Calculated properties

bare Cu(111), HfCl4 adsorbed on a full inhibitor layer of methanethiol (bound by MeSH → CH3S* + ½ H2; 6.1 per nm²), less one molecule per cell,, 1.48 nm² cell | r²SCAN+rVV10 (remark: the inhibitors move aside, over an unknown barrier) | shortest distance from the molecule's Cl to the surface's Cu 2.44 Å | shortest distance from the molecule's Hf to an inhibitor's S 2.68 Å | height of the precursor's Hf above the undisturbed layer's top heavy atom 0.5 Å | net Bader charge of the adsorbed molecule -0.15 e